First-principles data

At the PBEsol level, (111)-twinned MnP-type NiSi with Ni replaced by S at the twin boundary (0.88 solute atoms per nm²) (remark: not checked against measurements) shows a ΔE_seg, most stable site, referenced to the like site in bulk NiSi (negative for binding) of -1.56 eV.